Calculated properties

According to PET-OMat-S (machine-learned potential), a (10-10)-oriented CaGa2 surface (space group No. 194) (thickness t = 3.9 Å) has a surface energy of 0.88 J/m².